crystal  space group  method  result  experiment
Ta<sub>9</sub>W<sub>12</sub>SnBi  I4/mmm, #139  r2SCAN  crystallographic density D<sub>x</sub> 16.91 g/cm3; formation energy ΔE<sub>cp</sub> relative to the most competing phases 30 meV atom⁻¹; cohesive energy E<sub>c</sub> 7.59 eV per atom; DOS at the Fermi level 0.47 per eV per atom  -
K12OS5  P-62m  r2SCAN+rVV10  crystallographic density D<sub>x</sub> 2.16 g/cm3; formation energy ΔE<sub>cp</sub> relative to the most competing phases 30 meV atom⁻¹; cohesive energy E<sub>c</sub> 2.86 eV per atom  -
K<sub>4</sub>YSb<sub>3</sub>Te<sub>8</sub>  R-3m, #166  r2SCAN+rVV10  crystallographic density D<sub>x</sub> 4.87 g/cm3; formation energy ΔE<sub>cp</sub> relative to the most competing phases 26 meV atom⁻¹; cohesive energy E<sub>c</sub> 3.13 eV per atom  -
Pb<sub>2</sub>Pr<sub>2</sub>O<sub>7</sub>  Fd-3m, #227  r2SCAN  crystallographic density D<sub>x</sub> 8.18 g/cm3; formation energy ΔE<sub>cp</sub> relative to the most competing phases -108 meV atom⁻¹  -
Li<sub>2</sub>PtS<sub>2</sub>  Cmc2<sub>1</sub>, #36  rev-vdW-DF2  crystallographic density D<sub>x</sub> 5.58 g/cm3; formation energy ΔE<sub>cp</sub> relative to the most competing phases 78 meV atom⁻¹  -
La2Mo2O9  P-1  r2SCAN+U  crystallographic density D<sub>x</sub> 5.82 g/cm3; formation energy ΔE<sub>cp</sub> relative to the most competing phases -3 meV atom⁻¹  -
Sc<sub>7</sub>Hf<sub>12</sub>TiMo<sub>4</sub>N<sub>24</sub>  P1, #1  r2SCAN  crystallographic density D<sub>x</sub> 10.00 g/cm3; formation energy ΔE<sub>cp</sub> relative to the most competing phases 17 meV atom⁻¹; cohesive energy E<sub>c</sub> 6.95 eV per atom; DOS at the Fermi level 0.11 per eV per atom  -
KPb<sub>2</sub>BiSe<sub>4</sub>  R-3m, #166  r2SCAN  crystallographic density D<sub>x</sub> 6.66 g/cm3; formation energy ΔE<sub>cp</sub> relative to the most competing phases 5 meV atom⁻¹; cohesive energy E<sub>c</sub> 3.15 eV per atom  -
W2OsN  P-6m2  PBEsol  crystallographic density D<sub>x</sub> 19.11 g/cm3; formation energy ΔE<sub>cp</sub> relative to the most competing phases -55 meV atom⁻¹; DOS at the Fermi level 0.39 per eV per atom  -
Ni<sub>9</sub>Co<sub>2</sub>O<sub>12</sub>  C2/m, #12  r2SCAN+U  crystallographic density D<sub>x</sub> 6.55 g/cm3; formation energy ΔE<sub>cp</sub> relative to the most competing phases 57 meV atom⁻¹  -
BeAl2O4  Pmma  r2SCAN  crystallographic density D<sub>x</sub> 3.69 g/cm3; cohesive energy E<sub>c</sub> 6.31 eV per atom  BeAl2O4 (chrysoberyl, Pnma): density 3.71 g/cm³ (single crystal, specific gravity)
Ti<sub>2</sub>Ta<sub>18</sub>Hg<sub>3</sub>Cd  P4mm, #99  r2SCAN  crystallographic density D<sub>x</sub> 15.29 g/cm3; formation energy ΔE<sub>cp</sub> relative to the most competing phases 57 meV atom⁻¹; cohesive energy E<sub>c</sub> 6.43 eV per atom; DOS at the Fermi level 0.85 per eV per atom  -
Tc<sub>3</sub>Co  R-3m, #166  r2SCAN  crystallographic density D<sub>x</sub> 11.12 g/cm3; formation energy ΔE<sub>cp</sub> relative to the most competing phases 27 meV atom⁻¹; cohesive energy E<sub>c</sub> 5.85 eV per atom; DOS at the Fermi level 0.91 per eV per atom  -
NaCu<sub>2</sub>Ta<sub>4</sub>O<sub>12</sub>  Immm, #71  r2SCAN  crystallographic density D<sub>x</sub> 8.12 g/cm3; cohesive energy E<sub>c</sub> 6.50 eV per atom; DOS at the Fermi level 0.259 per eV per atom  -
Zr2Ir  I4/mcm  r2SCAN  crystallographic density D<sub>x</sub> 10.19 g/cm3; formation energy ΔE<sub>cp</sub> relative to the most competing phases 33 meV atom⁻¹; cohesive energy E<sub>c</sub> 6.90 eV per atom; DOS at the Fermi level 0.97 per eV per atom  -
Ba<sub>3</sub>Hf<sub>2</sub>O<sub>7</sub>  I4/mmm, #139  r2SCAN+rVV10  crystallographic density D<sub>x</sub> 7.78 g/cm3; formation energy ΔE<sub>cp</sub> relative to the most competing phases -1 meV atom⁻¹; cohesive energy E<sub>c</sub> 6.92 eV per atom  -